Simulation summary

Calculations on the Ca-vacancy pair (CaAl–VN) in wurtzite AlN (charge -2, atom: Ca with 4 N at 2.22 to 2.96 Å and 1 Al at 2.82 Å, part of the defect) with r2SCAN ΔSCF (remark: such values missed their lab check, which had only other elements) yield a Ca 2p core-level shift with respect to Ca_Al in the -1 charge state of -1.18 eV, an initial-state Ca 2p binding-energy shift with respect to the Ca_Al defect with charge -1 of -0.38 eV and a core-hole screening contribution to the Ca 2p binding-energy shift with respect to substitutional Ca_Al with charge -1 of -0.80 eV.
Calculations on the Ca-Si pair (CaAl–SiAl) in α-Al2O3 (space group R-3c) (charge 0, atom: Ca with 6 O at 2.07 to 2.33 Å, part of the defect) with HSE06 ΔSCF on r2SCAN geometries (remark: such values missed their lab check, which had only other elements) yield a Ca 2p core-level shift with respect to Ca_Al in the -1 charge state of 0.55 eV.